Simulation summary

Crystal, Space group, System, Functional, Result
tetragonal FeRhSi2, P4/mmm, on the lattice of FeCoSi2, BLYP, net magnetic moment 0.22 μB/atom
monoclinic Zr2WN3, C2/m, -, PBEsol, volume 11.1 Å³/atom